Crystal & Case & Theory & Remark & Result \\
\hline
bare W(110) surface & (tert-butylimido)tris(dimethylamido)tantalum adsorbed on a full inhibitor layer of butanethiol (bound by BuSH → C4H9* + S* + ½ H2; 2.7 per nm²), surface cell area 1.48 nm² & transition-state theory on rev-vdW-DF2//r2SCAN+rVV10 & not checked against measurements; with estimated vibrations & Arrhenius E_a for molecular desorption at 250 °C 0.71 eV; lg(k_des/s⁻¹), molecular desorption, T = 150 °C 11.3; lg(k_des/s⁻¹), molecular desorption, T = 250 °C 12.9 \\
the gas-phase reaction Ag(hfac)(NMe3) → Ag(hfac) + NMe3 & hfac: hexafluoroacetylacetonato & ωB97M-V//PBE0-D3(BJ) & not checked against measurements & bond dissociation energy at 298 K (as an enthalpy) 107.9 kJ/mol; reaction Gibbs energy, Δ_rG, at T = 298 K and p = 1 bar 61 kJ/mol; reaction Gibbs energy, Δ_rG, at T = 500 K and p = 1 bar 27 kJ/mol; reaction Gibbs energy, Δ_rG, at T = 700 K and p = 1 bar -7 kJ/mol \\